[DFT-LDA] orthorhombic BiIn₂SbO₈ [Immm] (remark: doubtful: it includes the strain energy of another functional's geometry): energy of mixing from InBiO4 and InSbO4 in the Cmmm structure = 1.844 meV/atom